First-principles data

We ran r2SCAN+rVV10 on the reaction P-O + CH3OH → P-OCH3 + H-O of one molecule with one P-O bond in Si$_{28}$B$_{6}$P$_{4}$O$_{75}$ glass (a borophosphosilicate with Si, B and P in the atomic proportions 14:3:2) (at the transition state for a representative 1.57 Å P–O bond, attacked P coordinated by 4 O, leaving O by 1 P and 1 Si at 123° to the bond) (remark: the glass is a bond-switching model) and found that its Bader charge of the attacked P is 3.64 e, its Bader charge of the leaving O is -1.49 e, its Bader charge of the molecule's O is -1.26 e and its Bader charge of the transferred H is 0.66 e.